First-principles data

| compound | space group | case | functional | remark | result |
|---|---|---|---|---|---|
| InLi2ScTe4 | Fdd2 | - | r²SCAN+rVV10 | - | calculated band gap 0.3 eV |
| In2Na2S6Si | Cc | neutral In on the Na site (5-fold site), 44-atom cell | HSE06 | - | mean outward shift of the defect site's first shell of neighbours 0.166 Å; largest shift of a host atom 0.344 Å |
| O5SiTiZn | Cc | substitutional In on the Zn site, 1 in 4 | r²SCAN+D3(BJ)-ATM | - | substitution energy 0.9 eV |
| BGa5N6 | P-62m | - | r²SCAN+rVV10 | - | mean electron effective mass 0.27 m_e |
| ZrTiN | C2/m | - | HSE12s | - | calculated band gap 0.0 eV |
| MgNb2Rh3 | P4/mmm | - | PET-OMAD-S (machine-learned potential) | - | volume 15 Å³/atom |
| Pd2YZn4 | P4_2/mnm | - | r2SCAN | - | lattice constant a 7.356 Å; lattice constant c 4.289 Å |
| hexagonal ZrO | P-62m | H substituting for O, 1 in 18 | HSE12 | - | density of states within about 0.4 eV of the Fermi level 0.143 states/eV per atom |
| As3Ga8Sb5 | P1 | substitutional P on the Sb site (site 5 of 5), 1 in 10 | r2SCAN | - | density of states within about 0.4 eV of the Fermi level 0.036 states/eV per atom |
| (100)-oriented Br5SbSr4 surface | C2/m | 9.2 Å film | HSE06 | - | surface energy 0.1 J/m2 |
| TiTa4W5 | P4/mmm | (110) surface, 4.5 Å film | r²SCAN+SOC | doubtful | density of states within about 0.2 eV of the Fermi level 1.405 states/eV per atom |
| Hg2SSe | Cm | - | r2SCAN | - | shear modulus (Hill average) 13.46 GPa; Young's modulus (Hill average) 37.22 GPa; highest zone-centre vibration of the computed cell 255.8 cm⁻¹; energy of mixing from HgSe and HgS in the P63mc structure 5.242 meV/atom; Poisson's ratio (Hill average) 0.382; longitudinal speed of sound in a polycrystal 3.039 km/s |
| NiO5Ti2 | Cmcm | substitutional P on the O site (next to 1 Ni and 3 Ti), 1 in 30 | B3PW91 | - | calculated widest gap near the Fermi level 2.293 eV; calculated gap between filled and empty levels 2.293 eV; net spin moment of the cell 11 μB; largest spin moment on one atom 1.690 μB |
| Te8TiZr3 | - | substitutional As on the Te site (next to 1 Ti and 2 Zr) in a sheet, 1 in 24 | r2SCAN | - | lattice constant a 7.919 Å; height between the outermost atoms 3.610 Å; mean distance from the doped site to its 3 nearest neighbours 2.582 Å; change in area per atom -0.628 % |
| Ag5Sn | Cmmm | (010) surface, 18.1 Å film | WC | doubtful: it includes the strain energy of another functional's geometry | surface energy 1.2 J/m2 |
| N2PSbTi4 | P-6m2 | neutral Sb on the P site, 32-atom cell, from the pure elements | HSE06 | doubtful: it includes the strain energy of another functional's geometry | formation energy 2.2 eV |